Calculated properties

compound & system & functional & remark & result \\
\hline
gas-phase conversion of NiCl$_2$ to Ni(SiHCl$_2$)Cl via silylation by SiH$_2$Cl$_2$ with release of HCl & - & transition-state theory with Eckart tunneling on ωB97M-V//ωB97X-D3(BJ) (ωB97X-V for some structures) & not checked against measurements; needs a change of spin, so may be far slower; another path, which needs no crossing of spins, may set the rate & common logarithm of the limiting high-pressure second-order rate constant in cm³/(molecule·s) at 100 °C via the singlet pathway -25.0; common logarithm of the limiting high-pressure second-order rate constant in cm³/(molecule·s) at 200 °C via the singlet pathway -22.5; common logarithm of the limiting high-pressure second-order rate constant in cm³/(molecule·s) at 300 °C via the singlet pathway -20.9; common logarithm of the limiting high-pressure second-order rate constant in cm³/(molecule·s) at 400 °C via the singlet pathway -19.7 \\
vapor-phase abstraction reaction of Ga(C$_2$H$_5$)$_3$ with fluorine atoms producing Ga(CH$_3$CH)(C$_2$H$_5$)$_2$ and HF & - & transition-state theory with Eckart tunneling on PW6B95-D3(BJ)//ωB97X-D3(BJ) & in ωB97M-V at 300 °C it's limited by collisions, so only an upper bound; overstated, as the saddle lies below the reactants; the pair may be trapped as a complex & log10 k$_{HPL}$ at 100 °C (k in cm³/molecule/s) -9.3; log10 k$_{HPL}$ at 200 °C (k in cm³/molecule/s) -9.2; log10 k$_{HPL}$ at 300 °C (k in cm³/molecule/s) -9.2; log10 k$_{HPL}$ at 400 °C (k in cm³/molecule/s) -9.1 \\
gas-phase reaction HfCp2Cl2 + SiH(OSiH3)3 → HfHCpCl2 + Si(OSiH3)3(cyclo[CHCHCHCHCH]) & second reactant: a molecular model of a hydride; surface modeled: silica & transition-state theory with Eckart tunneling on r²SCAN-D4//ωB97X-D3(BJ) & not checked against measurements & log10 k$_{HPL}$ at 100 °C (k in cm³/molecule/s) -38.6; log10 k$_{HPL}$ at 200 °C (k in cm³/molecule/s) -34.0; log10 k$_{HPL}$ at 300 °C (k in cm³/molecule/s) -31.0; log10 k$_{HPL}$ at 400 °C (k in cm³/molecule/s) -28.8 \\
homogeneous gas reaction ReCl$_5$ + CH$_3$ → ReCl$_4$ + CH$_3$Cl (abstraction route) & - & transition-state theory with Eckart tunneling on CCSD(T)//ωB97X-D3(BJ) & not checked against measurements; strong spin-orbit coupling is left out; its basis overbinds saddles with such heavy atoms, so the barrier is probably too low & log10 k$_{HPL}$ at 100 °C (k in cm³/molecule/s) -13.8; log10 k$_{HPL}$ at 200 °C (k in cm³/molecule/s) -13.4; log10 k$_{HPL}$ at 300 °C (k in cm³/molecule/s) -13.1; log10 k$_{HPL}$ at 400 °C (k in cm³/molecule/s) -12.9 \\
the gas-phase protolysis Nb((CH3)3CN)(N(CH3)2)3 + (CH3)2NNH2 → Nb(CH3N(CH3)NH)((CH3)3CN)(N(CH3)2)2 + HN(CH3)2 & - & transition-state theory with Eckart tunneling on PBE0-D3(BJ)//ωB97X-D3(BJ) & the same calculation in ωB97M-V missed its lab check on rates & log10 k$_{HPL}$ at 100 °C (k in cm³/molecule/s) -19.2; log10 k$_{HPL}$ at 200 °C (k in cm³/molecule/s) -18.7; log10 k$_{HPL}$ at 300 °C (k in cm³/molecule/s) -18.3; log10 k$_{HPL}$ at 400 °C (k in cm³/molecule/s) -18.0 \\
gas-phase ligand exchange WH2Cp2 + Al(N(CH3)2)3 → WH(N(CH3)2)Cp2 + AlH(N(CH3)2)2 & - & transition-state theory with Eckart tunneling on r²SCAN-D4//ωB97X-D3(BJ) & not checked against measurements & log10 k$_{HPL}$ at 100 °C (k in cm³/molecule/s) -31.1; log10 k$_{HPL}$ at 200 °C (k in cm³/molecule/s) -28.1; log10 k$_{HPL}$ at 300 °C (k in cm³/molecule/s) -26.1; log10 k$_{HPL}$ at 400 °C (k in cm³/molecule/s) -24.6 \\
the gas-phase ligand exchange SiHCl3 + BBr3 → SiBrCl3 + BHBr2 & - & transition-state theory with Eckart tunneling on PW6B95-D3(BJ)//ωB97X-D3(BJ) & not checked against measurements & log10 k$_{HPL}$ at 100 °C (k in cm³/molecule/s) -29.0; log10 k$_{HPL}$ at 200 °C (k in cm³/molecule/s) -26.0; log10 k$_{HPL}$ at 300 °C (k in cm³/molecule/s) -24.1; log10 k$_{HPL}$ at 400 °C (k in cm³/molecule/s) -22.7 \\
oxidative addition RhCl3(g) + HBr(g) → RhHBrCl3(g) & - & transition-state theory with Eckart tunneling on PW6B95-D3(BJ)//ωB97X-D3(BJ) & the same calculation in ωB97M-V missed its lab check on rates; a ground state's spin is unsure; needs a change of spin, so may be far slower; may be far slower at low pressure; a path in another spin may be far faster & log10 of the triplet-channel high-pressure limiting rate coefficient in cm³ molecule⁻¹ s⁻¹ at 100 °C -20.9; log10 of the triplet-channel high-pressure limiting rate coefficient in cm³ molecule⁻¹ s⁻¹ at 200 °C -19.1; log10 of the triplet-channel high-pressure limiting rate coefficient in cm³ molecule⁻¹ s⁻¹ at 300 °C -17.9; log10 of the triplet-channel high-pressure limiting rate coefficient in cm³ molecule⁻¹ s⁻¹ at 400 °C -17.0 \\
bimolecular gas-phase exchange Ti(CH$_3$)$_2$Cl$_2$ + Al(CH$_3$)$_3$ → Ti(CH$_3$)$_3$Cl + Al(CH$_3$)$_2$Cl & - & transition-state theory with Eckart tunneling on r²SCAN-D4//ωB97X-D3(BJ) & not checked against measurements; a lower saddle may exist; overstated, as the saddle lies below the reactants & log10 k$_{HPL}$ at 100 °C (k in cm³/molecule/s) -12.2; log10 k$_{HPL}$ at 200 °C (k in cm³/molecule/s) -12.7; log10 k$_{HPL}$ at 300 °C (k in cm³/molecule/s) -13.0; log10 k$_{HPL}$ at 400 °C (k in cm³/molecule/s) -13.3 \\
oxidative addition RhCl3(g) + CH4(g) → RhH(CH3)Cl3(g) & - & transition-state theory with Eckart tunneling on ωB97M-V//ωB97X-D3(BJ) & this method missed its lab check on rates; a ground state's spin is unsure; a lower saddle may exist; needs a change of spin, so may be far slower; may be far slower at low pressure; a path in another spin may be far faster & log10 of the triplet-channel high-pressure limiting rate coefficient in cm³ molecule⁻¹ s⁻¹ at 100 °C -30.5; log10 of the triplet-channel high-pressure limiting rate coefficient in cm³ molecule⁻¹ s⁻¹ at 200 °C -26.5; log10 of the triplet-channel high-pressure limiting rate coefficient in cm³ molecule⁻¹ s⁻¹ at 300 °C -24.0; log10 of the triplet-channel high-pressure limiting rate coefficient in cm³ molecule⁻¹ s⁻¹ at 400 °C -22.1 \\
vapor-phase SiF$_2$ insertion into a bond of Pt(CH$_3$)$_2$(CO)$_2$ producing Pt(SiF$_2$CH$_3$)(CH$_3$)(CO)$_2$ & - & transition-state theory with Eckart tunneling on PBE0-D3(BJ)//ωB97X-D3(BJ) & the same calculation in ωB97M-V missed its lab check on rates; may be far slower at low pressure & log10 k$_{HPL}$ at 100 °C (k in cm³/molecule/s) -14.2; log10 k$_{HPL}$ at 200 °C (k in cm³/molecule/s) -14.4; log10 k$_{HPL}$ at 300 °C (k in cm³/molecule/s) -14.5; log10 k$_{HPL}$ at 400 °C (k in cm³/molecule/s) -14.5 \\
protolytic elimination of C$_2$H$_6$ from Ga(C$_2$H$_5$)$_3$ + CH$_3$SH to form Ga(C$_2$H$_5$)$_2$(CH$_3$S) in the gas phase & - & transition-state theory with Eckart tunneling on r²SCAN-D4//ωB97X-D3(BJ) & the same calculation in ωB97M-V missed its lab check on rates & log10 k$_{HPL}$ at 100 °C (k in cm³/molecule/s) -16.8; log10 k$_{HPL}$ at 200 °C (k in cm³/molecule/s) -16.4; log10 k$_{HPL}$ at 300 °C (k in cm³/molecule/s) -16.1; log10 k$_{HPL}$ at 400 °C (k in cm³/molecule/s) -15.9 \\
the gas-phase ligand exchange BH2CH3 + SiH4 → BH3 + SiH3CH3 & - & transition-state theory with Eckart tunneling on r²SCAN-D4//ωB97X-D3(BJ) & not checked against measurements & log10 k$_{HPL}$ at 100 °C (k in cm³/molecule/s) -22.9; log10 k$_{HPL}$ at 200 °C (k in cm³/molecule/s) -21.0; log10 k$_{HPL}$ at 300 °C (k in cm³/molecule/s) -19.7; log10 k$_{HPL}$ at 400 °C (k in cm³/molecule/s) -18.8 \\
gas-phase reaction Pt(C5H4CH3)(CH3)3 + CH$_3$SH → Pt(CH$_3$S)(CH$_3$)$_3$ + C5H5CH3 & MeCpH: 1-methylcyclopentadiene & transition-state theory with Eckart tunneling on PW6B95-D3(BJ)//ωB97X-D3(BJ) & the same calculation in ωB97M-V missed its lab check on rates; part of the path wasn't followed, so the barrier may be higher & log10 k$_{HPL}$ at 100 °C (k in cm³/molecule/s) -21.9; log10 k$_{HPL}$ at 200 °C (k in cm³/molecule/s) -20.4; log10 k$_{HPL}$ at 300 °C (k in cm³/molecule/s) -19.5; log10 k$_{HPL}$ at 400 °C (k in cm³/molecule/s) -18.7 \\
gas-phase ligand exchange between Cu(acac)2 and Al(C$_2$H$_5$)$_3$ to give Cu(C$_2$H$_5$)(acac) and Al(C$_2$H$_5$)$_2$(acac) & acac: acetylacetonate & transition-state theory with Eckart tunneling on PW6B95-D3(BJ)//ωB97X-D3(BJ) & not checked against measurements; a far lower saddle may exist; overstated, as the saddle lies below the reactants & log10 k$_{HPL}$ at 100 °C (k in cm³/molecule/s) -14.2; log10 k$_{HPL}$ at 200 °C (k in cm³/molecule/s) -14.7; log10 k$_{HPL}$ at 300 °C (k in cm³/molecule/s) -15.0; log10 k$_{HPL}$ at 400 °C (k in cm³/molecule/s) -15.2 \\
the gas-phase ligand exchange AlH2(C2H5) + SiH4 → AlH3 + SiH3CH2CH3 & - & transition-state theory with Eckart tunneling on PBE0-D3(BJ)//ωB97X-D3(BJ) & not checked against measurements & log10 k$_{HPL}$ at 100 °C (k in cm³/molecule/s) -24.5; log10 k$_{HPL}$ at 200 °C (k in cm³/molecule/s) -22.2; log10 k$_{HPL}$ at 300 °C (k in cm³/molecule/s) -20.7; log10 k$_{HPL}$ at 400 °C (k in cm³/molecule/s) -19.6 \\